Simulation summary

crystal  space group  case  functional  remark  result
amorphous phase of In-Ga-Zn-O with 2:3:1 cation stoichiometry  -  Ga atom (bonded to 5 O; 3.93 Å from the defect) (the lower in shift of 2 such) at an O vacancy holding one H (charge +1; as H on metal; the missing O was bonded to 2 Ga and 1 Zn; nearest metals Ga at 1.7 Å, Ga at 1.7 Å, Zn at 2.6 Å, Ga at 3.5 Å and Zn at 3.5 Å)  DFT (r2SCAN)  not checked against measurements; a learned potential made the glass; includes a lasting rearrangement of the glass; without the cell's charged background, about 0.2 eV higher per unit of positive charge; with the core hole its sign may differ  initial-state Ga 1s core-level binding energy shift relative to the Ga average in the defect-free film -0.50 eV; initial-state ΔBE(Ga 1s) vs. the same atom without the defect -0.03 eV
Mo at the coincidence interface of Rh(111) with Si-terminated 3C-SiC(111)  -  substituting for Rh 1.0 Å from the interface plane, one solute atom per 0.75 nm², matched at 4:3 surface cells, rotated by 30°, SiC strained by 0.7% and 0.7%  DFT (r2SCAN)  not checked against measurements; an idealized interface, with no sites tried inside the SiC  E_seg relative to a substitutional site in bulk Rh (negative if bound) 0.22 eV
α-Al2O3  R-3c  interstitial Ir, charge +1  DFT (r2SCAN)  -  O Bader charge (mean of 2 atoms, 3.6 Å from defect centre) -1.67 e; QTAIM charge of a single O atom 3.8 Å away from the defect centre -1.67 e
cubic BN  -  nearest-neighbor Si_B–V_N pair, charge +1, spin 1/2, about Cs symmetry, nucleus: Si with 3 N at 1.76 to 1.81 Å, part of the defect, 2.27 Å from the atom with the most spin  DD-PBE0 on HSE06 geometries  -  Voronoi spin population of the atom 0.164 electrons
amorphous Si3N4 with 4.3 NH2 and 4.3 NH per nm²  -  reaction NH2* + H2O2 → OOH* + NH3 (surface group's replacement), in-plane supercell area of 1.16 nm²  r2SCAN+rVV10  its edge-sharing tetrahedra may be unusually reactive; one patch of a glass that a learned potential made  highest occupied orbital energy E_HOMO of the reacted slab (vacuum level at zero, any gaseous product desorbed) -4.89 eV; energy of the slab's lowest unoccupied state relative to the vacuum level after reaction and removal of any gas-phase product -0.99 eV; outward dipole of the supercell after the reaction and removal of any gaseous by-product, minus that of the pre-reaction surface -0.26 e Å
wurtzite AlN  P63mc  Mg on Al's site next to Zn on Al's site, charge 0, spin 1, about Cs symmetry, nucleus: N with 3 Al at 1.92 to 1.93 Å and 1 Zn at 2.13 Å, 3.36 Å from the atom with the most spin  r2SCAN on HSE06 geometries  -  quadrupolar coupling constant CQ for nitrogen-14 4.47 MHz; Voronoi spin population of the atom 0.488 electrons
alpha-As2Se3  -  W_As center, 4e Wyckoff site, 3 Se neighbours, mean distance 2.43 Å  hybrid DFT (HSE06)  a lower state may be missing; spin-orbit coupling matters here, and is left out; less sure for a partly filled d or f shell  transition level ε(0/-1) measured from the VBM 1.43 eV; transition level ε(0/-1) measured down from the CBM 0.61 eV
Ta  Im-3m  randomly placed Nb atoms on Ta sites, 25.0 per 100 lattice sites  DFT-PBEsol  -  calculated density 15.0 g/cm3; ΔV/V0 vs. the defect-free crystal with equal site count (uncertainty ≥ 0.5 percentage points) 0.3 %
polar orthorhombic HfO2  Pca2_1  Ta_Hf center, charge -2, spin 1/2, about C1 symmetry, nucleus: Ta with 6 O at 2.06 to 2.37 Å, part of the defect and with the most spin  hybrid DFT (HSE06)  transition-metal guests' couplings missed their lab check; this charge is never the stable one; much of the isotropic part may be the PAW potential's error; the PAW potential made test molecules' isotropic parts too large; the electron may be partly the host's own; the orbital term is left out, and may be large; the isotropic part lacks core polarization; in a test radical the isotropic part was over 25% off the all-electron value  isotropic hyperfine coupling constant of ¹⁸¹Ta -219 MHz
(101) surface of α-cristobalite SiO2 with 4.9 Q³ silanols/nm²  -  band of the antisymmetric deformation of CH3 bonded to Si (6 modes per cell) at the reacting site before the step O-SiMe3* + Al2Me6 → O-Al2Me5* + SiMe4 (earlier: SiMe3(NMe2) binds at O-H and loses NMe2 as HNMe2), in-plane cell area of 1.6 nm²  rev-vdW-DF2  not checked against measurements  IR intensity per cell with the field normal to the surface 11 km/mol
amorphous In-Zn oxide (In:Zn = 2:1)  -  In atom (bonded to 6 O at 2.07 to 2.57 Å), defect-free, quenched sample 4  LAK on r2SCAN geometries  such values missed their lab check, which had only other elements; a learned potential made the glass; the sign means little, as η is near 1  ¹¹⁵In quadrupolar coupling constant C_Q 172 MHz
CoSi2 (cobalt silicide)  Fm-3m  (111) cleavage through a layer of substitutional Fe on Co sites, fluorite (C1) structure, 2.05 Fe atoms/nm², i.e. 1 per 4 primitive cells of the cleavage plane, no net charge in the cell, fracture between atomic planes separated by 1.53 Å, both surfaces terminated by Si  r2SCAN+rVV10 on r2SCAN geometries  not checked against measurements  relaxed ΔW_sep per Fe atom (bulk-to-surface E_seg, negative if embrittling) -0.13 eV; relative change in relaxed W_sep vs. the pure crystal -1.1 %; energy per unit cross-sectional area to cleave into two relaxed surfaces 3.80 J m-2